DFT (r2SCAN) gives a (1 0 2) slab of SrSiP2 (I-42d) a surface energy of 0.8 J/m2. DFT (r2SCAN) gives Ni8Si16H (Imm2) (no spin) a formation energy of -0.3 eV/atom. r²SCAN+U predicts that Cs2Ni2C6O15 (P-31c) has a density of 3.11 g/cm³. G₀W₀@r²SCAN gives TaAsO4 (I-4) (start: r²SCAN) a least direct gap by G0W0 from r2SCAN of 5.75 eV and an excess of the least direct gap over the band gap by G0W0 from r2SCAN of 0.02 eV. hybrid DFT (HSE06) predicts that ThB2O5 (I-42d) has a formation energy of -3.0 eV/atom. DFT (r2SCAN) predicts that a (1 1 1) slab of Cu4In4PTe7 (F-43m) has an adsorption energy of whole H2O in r2SCAN of -0.18 eV. r²SCAN+rVV10 predicts that the (121) surface of Li2Ag8Pb5Mg5S20 (I-4) has a surface energy of 0.6 J/m2. DFT (r2SCAN) predicts that BaSr2(O2)3 (P-1) has a bulk modulus of 80 GPa. DFT (r2SCAN) gives a (1 3 1) slab of NaSrInO3 (C2/m) an ionization potential of 4.5 eV. derived from HSE06, and from the study of self-trapping (r²SCAN+rVV10, with the carrier's self-interaction removed) predicts that K2SnCl4·H2O (Pnma) has a theoretical band gap less the depth of the self-trapped hole's level of 2.15 eV. DFT (r2SCAN) gives Zr(TeO3)2 (P21/c) a magnetic moment of 0.0 μB/atom. DFT (r2SCAN) predicts that Ti5Re2O14 (P21/c) has a bulk modulus of 238 GPa. DFT (r2SCAN) predicts that Y6Al2N (Fm-3m) has a density of 4.50 g/cm³, an energy above competing phases of 76 meV/atom, a cohesive energy of 4.70 eV/atom and a states at Fermi level of 0.84 per eV per atom. PBE0 gives CsTlSrPbF6 (Cmcm) a volume of 23 Å³/atom. DFT (r2SCAN) predicts that the (010) surface of Ti2Ge3Si (C2) has a surface energy of 1.4 J/m2. r²SCAN+rVV10 gives CsAgZrS3 (Cmcm) a formation energy of -1.4 eV/atom.